First-principles data

Within r²SCAN-D4//ωB97X-D3(BJ), gaseous InMe2(iBu) (name: isobutyldimethylindium) (remark: not checked against measurements) is found to have an IP_vert of 8.18 eV, an adiabatic ionization energy of 7.28 eV, an electron affinity E(optimized neutral) − E(optimized anion) of 0.40 eV and an anion vertical detachment energy of 1.08 eV.
The [11̄0]-oriented step edge on the (110) face of ruthenium aluminide (No. 221) ((3 3 1̄) vicinal model, 8.9 Å terrace width, non-reconstructed one-layer step, energetically preferred edge termination in PBEsol halfway between the chemical potential limits, 7-coordinate Al as its lowest-coordinated atom, aluminum surplus of 0.5 atoms per edge repeat referenced to crystal and terraces) was studied in LDA on rescaled PBEsol geometries (remark: such dipoles came out smaller than the few measured ones), where its step dipole moment per repeat unit (positive when it reduces the work function) equals 0.116 D.
a vacuum-separated ZrO₂ (011) slab containing 8 cation planes and constructed from the non-centrosymmetric orthorhombic structure (space group Pca2_1) (polar along c, each face carrying 3 HCl per 38 Å² surface cell) was studied in PBEsol on r²SCAN+rVV10 geometries (remark: not checked against measurements; includes the effect of the field from its faces' net charge; it may have no barrier to the lower form; rough, as the bare film leaves this phase; only metastable), where its E_ads per HCl on the clean slab (negative if exothermic) equals -0.981 eV.
Within RPBE, substitutional Fe on the Sc site in L12 scandium trialuminide (remark: not checked against measurements) is found to have a trace of the relaxation volume tensor of -9.2 Å3, a local magnetic moment on the solute atom of 2.4 Bohr magnetons, a difference in total spin moment between the defective and perfect supercells, M(defect) − M(perfect) of 2.8 Bohr magnetons, a rate of change of formation energy with (001) in-plane biaxial tensile strain of 74 meV/% and a slope of defect formation energy vs. axial tensile strain, uniaxial stress in the [100] direction of 31 meV/%.
PCl₃ adsorbed on Ir(111)-(2×2)-O with 0.25 ML O in fcc hollows (coverage 0.98 × 10¹⁴ cm⁻², molecular state) was studied in rev-vdW-DF2 (remark: at best metastable, as a reacted form is lower in r2SCAN+rVV10), where its shortest P_ads–Ir_surf bond distance equals 2.21 angstrom.
a freestanding corundum-type Al₂O₃ (α phase, R3̄c) nanosheet with (101̄0) faces and a thickness of 12 cation layers (Miller indices referred to a 4.8 × 4.8 × 13.0 Å cell, NH substituted for O, 3 per 62 Å² surface cell on each side) was studied in PBEsol on r²SCAN+rVV10 geometries (remark: not checked against measurements; sensitive to the arrangement of H), where its unsigned vacuum potential jump ΔV_vac between opposite faces equals 0.00 eV.
Within r2SCAN, an O atom (bonded to 2 In and 2 Zn; 2.99 Å from the defect) at interstitial H (charge -1; as a hydroxyl; nearest metals Zn at 2.0 Å, In at 2.4 Å, In at 2.7 Å, In at 2.7 Å and In at 3.0 Å) in amorphous oxide of In and Zn in the atomic ratio 1:1 (remark: such values missed their lab check; a learned potential made the glass; metals trap two of the electrons, and in HSE06 such forms are almost never as stable as charge +1) is found to have a ¹⁷O QCC (C_Q) of -2.02 MHz and a quadrupole asymmetry parameter η of 0.33.
Within B2GP-PLYP-D3(BJ)//ωB97X-D3(BJ), electron-impact dissociative attachment of TaFCl₄ gas forming TaFCl₃ and Cl⁻ (remark: not checked against measurements) is found to have an E_th (thermochemical, 0 K) of 0.42 eV.
MoCl5 adsorbed on a full inhibitor layer of 2,2,6,6-tetramethyl-3,5-heptanedione (enol) (bound by Hthd + NH2* → C11H19O2* + NH3; 1.7 per nm²) on amorphous Si3N4 with 4.3 NH2 and 4.3 NH per nm² (1.16 nm² cell) was studied in transition-state theory on optB88-vdW//r²SCAN+rVV10 (remark: not checked against measurements; its electronic state is in doubt; one patch of a glass that a learned potential made; the slab has a lower form; with estimated vibrations), where its Arrhenius desorption activation energy of the intact molecule at 400 °C equals 0.80 eV, its decadic logarithm of the molecular desorption rate constant in s⁻¹ at 250 °C equals 8.7, its decadic logarithm of the molecular desorption rate constant in s⁻¹ at 400 °C equals 10.4 and its decadic logarithm of the molecular desorption rate constant in s⁻¹ at 550 °C equals 11.5.
the gas-phase reaction AsH2(CF3) → AsH + CHF3 was studied in CCSD(T)//PBE0-D3(BJ) (remark: not checked against measurements), where its ΔH(298 K) of reaction equals 106.1 kJ mol⁻¹.
the aqueous cleavage of the Si-O bond of Si(CH3)3-OSi(OH)3 (a cluster model of a silylated oxide or low-k film) by water (helped by H3PO4) (adduct-free direct pathway, 1 M etchant, 3 added explicit waters) was studied in PBE0-D3(BJ)/SMD//B3LYP-D4 (remark: this method missed its lab check; the change with temperature is unreliable), where its log10 of the Eyring rate constant per bond (s⁻¹) at 80 °C and 1 M etchant equals -3.6 and its log10 of the Eyring rate constant per bond (s⁻¹) at 160 °C and 1 M etchant equals -2.6.
Within HSE06 + Boltzmann transport with a constant mean free path, BaPt5 (P6/mmm) (r2SCAN structure) (remark: the same calculation in r2SCAN missed its lab check; the mean Hall coefficient's sign depends on the scattering that is assumed; may not be converged) is found to have a normal Hall coefficient at 295 K (low field along a, negative for n-type conduction) of -0.412 ×10⁻¹⁰ m³/C, a low-field ordinary R_H (295 K, H ∥ c) of 1.63 ×10⁻¹⁰ m³/C and a direction-averaged ordinary low-field Hall coefficient R_H at 295 K (negative for electrons) of 0.268 ×10⁻¹⁰ m³/C.